[RPBE] Zr2ZnAl3 in R-3m, (10-11) surface (remark: on the Zr side of (10−11), C next to Zr, O to Al and Zr): E_ads(dissociated CO2, adjacent fragments, RPBE) = -2.72 eV
[RPBE] In3Rh6Fe in P2_1/m, (010) surface (remark: on (010), C next to Rh, O to Fe, In and Rh): E_ads(dissociated CO2, adjacent fragments, RPBE) = -0.26 eV